Ca$_{2}$LaGeN [P4/mmm, #123]
functional: BLYP
volume: 24 Å3/atom